PBEsol on r2SCAN+rVV10 geometries run on slab model of the orthorhombic Pca21 Hf0.5Zr0.5O2 (011) surface (free-standing, 8 cation layers), polar axis c, Hf and Zr in alternate planes, with 3 HF taken up on each face per 37 Å² cell (remark: not checked against measurements; sensitive to the arrangement of H) finished: vacuum-level shift on going from the negatively to the positively polarised face = -1.37 eV
PBEsol on r2SCAN+rVV10 geometries run on slab model of the orthorhombic Pca21 HfO2 (001) surface (free-standing, 6 cation layers), polar axis c, with 4 H2O taken up on each face per 26 Å² cell, faces named by its polarization as cut (remark: not checked against measurements; the film left that phase as it relaxed, and what it became depends on the search; some molecules are loosely bound and turn easily; sensitive to the arrangement of H) finished: vacuum-level shift on going from the negatively to the positively polarised face = -0.63 eV